Calculated properties

compound, symmetry, functional, lowest optical phonon at the zone centre (negative if imaginary) [cm⁻¹]
BaSr₂MgSi₂O₈, No. 164, rigid-ion Morse (force field), -25.67